Calculated properties

the loss of one H atom from adsorbed CH$_3$C(CH)C(CH$_3$)CHO to the Ru(10$\bar{1}$5) surface, leaving CH$_3$C(C)C(CH$_3$)CHO* and H* was studied in non-spin-polarized r2SCAN+rVV10//rev-vdW-DF2 (remark: the same calculation in rev-vdW-DF2 missed its lab check; these minima needn't be the lowest), where its forward barrier height from the neighboring reactant-side minimum to the saddle point equals 0.067 eV and its reverse activation energy relative to the adjacent product-side local minimum equals 0.794 eV.
the reaction SiH2F* → SiHF* + H* on Mo(321) was studied in non-spin-polarized r2SCAN+rVV10//rev-vdW-DF2 (remark: the same calculation in rev-vdW-DF2 missed its lab check; these minima needn't be the lowest), where its forward barrier height from the neighboring reactant-side minimum to the saddle point equals 0.070 eV and its reverse activation energy relative to the adjacent product-side local minimum equals 0.451 eV.
the reaction CHOH* → COH* + H* on IrAl(110) was studied in non-spin-polarized r2SCAN+rVV10//rev-vdW-DF2 (remark: the same calculation in rev-vdW-DF2 missed its lab check; these minima needn't be the lowest), where its forward barrier height from the neighboring reactant-side minimum to the saddle point equals 0.940 eV and its reverse activation energy relative to the adjacent product-side local minimum equals 0.943 eV.